Calculated properties

compound & space group & case & method & remark & result \\
\hline
alpha-Co2Si & - & Cl at an interstitial site & r²SCAN & - & relaxation volume of one Cl interstitial 24.5 Å^3; change in total magnetic moment of the cell on adding one Cl atom 2.2 μ_B \\
hexagonal Pd2Si & - & Cl at an interstitial site & r²SCAN & - & relaxation volume of one Cl interstitial 25.2 Å^3; change in total magnetic moment of the cell on adding one Cl atom 0.00 μ_B \\
Y4Si3 & I-43d & interstitial Cl & r²SCAN & - & relaxation volume of one Cl interstitial 25.4 Å^3; change in total magnetic moment of the cell on adding one Cl atom 0.00 μ_B \\
Ba2 Nb5 O9 & #123 & Cl at an interstitial site & r²SCAN & with one O atom pushed out of its site & relaxation volume of one Cl interstitial 23.8 Å^3 \\
N7 Zr8 & #12 & Cl at an interstitial site & r²SCAN & with one N atom pushed out of its site & relaxation volume of one Cl interstitial 12.3 Å^3 \\
La2 O4 Zn1 & #62 & Cl at an interstitial site & r²SCAN & - & relaxation volume of one Cl interstitial 12.6 Å^3; change in total magnetic moment of the cell on adding one Cl atom 1 μ_B \\
HgSn3SbP & P21/m & interstitial Cl & r²SCAN+rVV10 & with one Hg atom pushed out of its site & relaxation volume of one Cl interstitial 32.9 Å^3 \\
Ge2AsTe6 & C2/c & interstitial Cl & r²SCAN+rVV10 & with one Te atom pushed out of its site & relaxation volume of one Cl interstitial 62.7 Å^3 \\
inverse spinel Zn2SnO4 & Imma & interstitial Cl & r²SCAN & - & relaxation volume of one Cl interstitial 18.6 Å^3; change in total magnetic moment of the cell on adding one Cl atom 1 μ_B \\
InIr2O6 & P21/m & interstitial Cl & r²SCAN & - & relaxation volume of one Cl interstitial 17.7 Å^3; change in total magnetic moment of the cell on adding one Cl atom 0.57 μ_B \\
Ni2 Si3 & #194 & Cl at an interstitial site & r²SCAN & - & relaxation volume of one Cl interstitial 23.5 Å^3; change in total magnetic moment of the cell on adding one Cl atom 0.00 μ_B \\
HfTaN & P4/nmm & interstitial Cl & r²SCAN & - & relaxation volume of one Cl interstitial 14.8 Å^3; change in total magnetic moment of the cell on adding one Cl atom 0.00 μ_B \\
C1 Hf4 O1 & #14 & Cl at an interstitial site & r²SCAN & with one O atom pushed out of its site & relaxation volume of one Cl interstitial 12.4 Å^3 \\
YGe64 & P-43m & interstitial Cl & r²SCAN & - & relaxation volume of one Cl interstitial 17.7 Å^3; change in total magnetic moment of the cell on adding one Cl atom 0.00 μ_B \\
ordered CdSe0.25S0.75 & #31 & Cl at an interstitial site & r²SCAN+rVV10 & - & relaxation volume of one Cl interstitial 20.2 Å^3; change in total magnetic moment of the cell on adding one Cl atom 1 μ_B \\
CoAl4 & Cmmm & interstitial Cl & r²SCAN & - & relaxation volume of one Cl interstitial 26.1 Å^3; change in total magnetic moment of the cell on adding one Cl atom 0.00 μ_B \\